Computed values

compound	symmetry	case	theory	remark	result
In2WO6	P42/mnm	electrons	r2SCAN + SOC	-	Seebeck coefficient at room temperature and a carrier concentration of 1e+18 cm⁻³ -447 μV K⁻¹; Seebeck coefficient at room temperature and a carrier concentration of 1e+19 cm⁻³ -254 μV K⁻¹; Seebeck coefficient at room temperature and a carrier concentration of 1e+20 cm⁻³ -95 μV K⁻¹; Seebeck coefficient at room temperature and a carrier concentration of 1e+21 cm⁻³ -27 μV K⁻¹
sodalite-type Ga3Li4Si3O12Cl	-	-	r²SCAN	-	NLO coefficient d_powder 0.54 pm/V; largest nonlinear optical coefficient d with fundamental and second harmonic polarised in the same direction 0.74 pm/V; refractive index n 1.586; Miller's rule coefficient Δ 0.155 pm/V
SnY2Se4	C2/m	-	r2SCAN+rVV10	-	root-mean-square displacement of selenium atoms along a at 298 K 0.116 Å; rms vibrational amplitude of Se in the b direction at 298 K 0.103 Å; u_rms of Se along c at 298 K 0.102 Å
rubidium tetrachlorocadmate	I4/mmm	-	HSE	-	electronic contribution to the dielectric constant 2.62; refractive index n 1.62; birefringence 0.017; sub-bandgap reflectance 0.056; electronic polarizability volume 18.1 Å³ per formula unit
PdPrKO3	C2/m	hole transport	r2SCAN + SOC	The undoped crystal's own electrons and holes change the coefficient by 10 μV/K or more up to 10¹⁸ per cm³ at 600 K and up to 10²⁰ at 900 K, and the second set's often at heavier doping and lower temperature too. Those values, of which some even have their sign reversed, hang on the gap, and on giving electrons and holes the same relaxation time. r2SCAN usually makes a gap too narrow. In the DFT code and without spin-orbit coupling, HSE06 gives these bands a gap of 2.33 eV	Seebeck coefficient at 600 K and a carrier concentration of 1e+18 cm⁻³ 451 μV K⁻¹; Seebeck coefficient at 600 K and a carrier concentration of 1e+19 cm⁻³ 598 μV K⁻¹; Seebeck coefficient at 600 K and a carrier concentration of 1e+20 cm⁻³ 404 μV K⁻¹; Seebeck coefficient at 600 K and a carrier concentration of 1e+21 cm⁻³ 202 μV K⁻¹
V2SnO6	P-31m	-	r2SCAN+U and HSE06	-	strongest infrared line wavenumber 302 cm^-1; integrated IR intensity (strongest peak) 1986 km/mol; IR intensity summed over all modes 12702 km/mol; ω_LO,max 810 cm^-1
Ca2MnGeO6	P21/c	-	r2SCAN+U	-	root-mean-square displacement of calcium atoms along a at 298 K 0.074 Å; rms vibrational amplitude of Ca in the b direction at 298 K 0.077 Å; u_rms of Ca along c at 298 K 0.075 Å; root-mean-square displacement of manganese atoms along a at 298 K 0.051 Å; rms vibrational amplitude of Mn in the b direction at 298 K 0.051 Å; u_rms of Mn along c at 298 K 0.051 Å
GaInO3	R-3	electron transport	r2SCAN + SOC	-	Seebeck coefficient at room temperature and a carrier concentration of 1e+18 cm⁻³ -298 μV K⁻¹; Seebeck coefficient at room temperature and a carrier concentration of 1e+19 cm⁻³ -124 μV K⁻¹; Seebeck coefficient at room temperature and a carrier concentration of 1e+20 cm⁻³ -32 μV K⁻¹
BaFe2P4O14	C2/c	-	r2SCAN+U and HSE06	-	strongest infrared line wavenumber 1116 cm^-1; integrated IR intensity (strongest peak) 2700 km/mol; IR intensity summed over all modes 19374 km/mol; ω_LO,max 1244 cm^-1
molybdenum	-	-	r²SCAN	-	mean linear expansion coefficient α at 1000 K 5.4 ×10⁻⁶ K⁻¹; mean linear expansion coefficient α at 1300 K 5.4 ×10⁻⁶ K⁻¹
Cu3GeO10P2	P2_1/m	-	r²SCAN	-	averaged Cu self-IFC 201 N/m; averaged Ge self-IFC 580 N/m; averaged P self-IFC 973 N/m; averaged O self-IFC 338 N/m
Sr2SiSe2S2	P21/m	electrons	r2SCAN + SOC	-	Seebeck coefficient at room temperature and a carrier concentration of 1e+18 cm⁻³ -474 μV K⁻¹; Seebeck coefficient at room temperature and a carrier concentration of 1e+19 cm⁻³ -280 μV K⁻¹; Seebeck coefficient at room temperature and a carrier concentration of 1e+20 cm⁻³ -115 μV K⁻¹; Seebeck coefficient at room temperature and a carrier concentration of 1e+21 cm⁻³ -36 μV K⁻¹